Simulation summary

When Y3Pd2Zn4 (C2/m) is calculated with PET-OMAD-S (machine-learned potential), the bulk modulus B is 79 GPa.

We ran MACE-MPA-0 (machine-learned potential) on CdCo₇O₈ (P3m1, No. 156) (remark: not the ground state) and found that its bulk modulus B is 148 GPa.

When LuScTa₂O₈ (P2, No. 3) is calculated with MACE-MPA-0 (machine-learned potential), the bulk modulus B is 159 GPa.

When TlSbF4 (C2) is calculated with PBEsol, the bulk modulus B is 14 GPa.

When W5Se2 (I4/mmm) is calculated with HSE06+D3(BJ), the bulk modulus B is 160 GPa.

When PdFe₂Te₄ (C2/m, No. 12) is calculated with PET-OMat-S (machine-learned potential), the bulk modulus B is 52 GPa.

We ran r2SCAN on RuPt₄NiSi₄ (Amm2, No. 38) and found that its bulk modulus B is 206 GPa.

When LiAgScAlSe4 (Aem2) is calculated with PET-MAD-S 1.6 (machine-learned potential), the bulk modulus B is 40 GPa.

When SrCu₄Ge₃ (P4/mmm, No. 123) is calculated with PBEsol, the bulk modulus B is 94 GPa.

When Na₅LiSbAs (R3m, No. 160) is calculated with PET-OMat-S (machine-learned potential), the bulk modulus B is 18 GPa.

We ran PBEsol on Ta (Cccm) and found that its bulk modulus B is 204 GPa. Experiment gives Ta (Im-3m) a bulk modulus of 200 GPa (300 K).

We ran PBEsol on AlB₂ (P6/mmm, No. 191) and found that its bulk modulus B is 191 GPa. Experiment gives it a bulk modulus of 170 GPa.

When CoNi₅Ti (I4mm, No. 107) is calculated with PET-OMat-S (machine-learned potential), the bulk modulus B is 183 GPa.

When Hf₂NbGe₂ (P4/mbm, No. 127) is calculated with PBEsol, the bulk modulus B is 160 GPa.

We ran PET-OMat-S (machine-learned potential) on ordered Al₀.₂₅Ga₀.₇₅N (Pmm2, No. 25) and found that its bulk modulus B is 173 GPa.

When AgLi₂PSe₄ (I4̄2m, No. 121) is calculated with PET-MAD-S 1.6+D3(BJ) (machine-learned potential), the bulk modulus B is 38 GPa.

When LaSiBi₂ (P4/mmm, No. 123) (at the lattice parameters of LaGeBi₂) is calculated with r2SCAN, the bulk modulus B is 56 GPa.

We ran r2SCAN on Cr₂InC (R3m, No. 160) and found that its bulk modulus B is 179 GPa.

We ran PET-MAD-S 1.6 (machine-learned potential) on SrLa₃Te₄ (Cmmm, No. 65) and found that its bulk modulus B is 48 GPa.

We ran MACE-MPA-0 (machine-learned potential) on FeIr2Al4 (I4/mmm) (on the lattice of FeCo2Al4) and found that its bulk modulus B is 317 GPa.

We ran PET-OMat-S (machine-learned potential) on MgBeSi2P4 (I-4) and found that its bulk modulus B is 81 GPa.

We ran r2SCAN on KNiCl₃ (Pm3̄m, No. 221) (at the lattice parameters of KHgCl₃) and found that its bulk modulus B is 10 GPa.

When YCoAlGa (Cmc2₁, No. 36) is calculated with HSE06, the bulk modulus B is 98 GPa.

When CsZnP (P6̄m2, No. 187) is calculated with optB88-vdW, the bulk modulus B is 41 GPa.